formula, case, method, remark, smallest-magnitude principal value of the ¹¹⁵In hyperfine tensor [MHz], A(¹¹⁵In) principal value (second largest in magnitude) [MHz], largest-magnitude principal value of the ¹¹⁵In hyperfine tensor [MHz]
bixbyite In2O3, "complex formed by In-site Ga and In-site Al, charge +1, spin 1/2, on the In site with 6 O at a mean 2.18 Å and the In site with 6 O at a mean 2.19 Å, about C1 symmetry, nucleus: In with 6 O at 2.12 to 2.22 Å, 2.22 Å from the atom with the most spin", HSE06 hybrid DFT, the isotropic part lacks core polarization, -99.3, -101, -108